Calculated properties

DFT (PBEsol) gives α-PbO2-type TiO2 with 2 Y for Ti and 1 Mo for Ti in 16 formula units (lowest arrangement found, stress-free) (remark: the same calculation in r2SCAN+rVV10 missed its lab check; the rutile cell is partly reconstructed; the rutile cell can't hold a distortion that may lower it; the α-PbO2-type cell is partly reconstructed; these methods wrongly put other TiO2 phases below rutile; the α-PbO2-type cell's phonons weren't tested) an E$_{rel}$ (rutile reference) of -74.2 meV per formula unit.